Simulation summary

Compound  Space group  System  Functional  Shortest hydrogen-copper distance [Å]
copper  Fm-3m  W_Cu-H_i pair, 108-site supercell, pair separation 4.04 Å, 1 common host neighbor, H coordinated by 6 Cu  r2SCAN  1.81